Simulation summary

[r²SCAN with HSE06 band edges] strontium dialuminate (C2/c), aluminum vacancy defect, 8f site at (0.12, 0.44, 0.77): double donor level (2+/+) above E_v = 0.26 eV, double donor level (2+/+) below E_c = 5.29 eV, donor level (+/0) above E_v = 0.68 eV, donor level (+/0) below E_c = 4.87 eV, acceptor level (0/−) above E_v = 1.38 eV, acceptor level (0/−) below E_c = 4.17 eV
[r²SCAN+rVV10] Cu2MgSiTe4 (I-42m), Cu_Mg–Mg_Cu double antisite, charge: 0: formation energy of a close antisite pair = 0.28 eV
[r²SCAN] PdHfF6 (R-3), (0001) surface, ending in half a plane of Pd over 3 F, from the bulk band edges: ionization potential = 8.3 eV
[HSE] BaSb2Se4 (P2_1/c), tin substituting for antimony, crystallographic site 4e, x/a = 0.4, y/b = 0.03, z/c = 0.59: transition level (+/−) above E_v = 0.56 eV, transition level (+/−) below E_c = 1.09 eV
[r²SCAN+rVV10] pyrite-type platinum dibismuthide: formation energy = -0.3 eV/atom
[r²SCAN] NaNd2OsO6(010) surface (P2_1/c), outermost layer O, subsurface O and Nd, from the bulk band edges (remark: 4f levels left out): E_vac − E_CBM = 3.5 eV
[r²SCAN with HSE06 band edges] Pb4O(BO3)(PO4) (P21/c), B vacancy, in the growth that favours it most: formation energy E_f of the defect with charge -3 for a Fermi level at the top of the valence band = 7.58 eV
[r²SCAN+rVV10] BaCaMnTe3 (Cmcm), (130) surface, ending in Mn over Ba: scalar surface stress ½ Tr f (positive if tensile) = 0.4 N/m
[r²SCAN] ordered BeSnAs1.5P0.5(11-1) surface (C2), outermost layer As, subsurface Be, from the bulk band edges: ionization potential = 5.1 eV
[r²SCAN+rVV10] Sr2Ni (C2/m): exfoliation energy = 42.6 meV/Å², E_exf per atom = 209 meV per atom, exfoliation energy E_exf referenced to a more stable stacking sequence = 45.4 meV/Å², monolayer density of states at the Fermi level = 0.52 per eV per atom, Φ_monolayer = 2.74 eV
[r²SCAN+rVV10] Nb2PS10(010) surface (P2_12_12), outermost layer S, subsurface 4 S: outward displacement of the outermost S atoms relative to the slab centre = -0.11 Å
[r²SCAN] LaLu0.625Sc0.375O3 (Pnma), randomly substituted solid solution: cell volume per atom = 14 Å³ per atom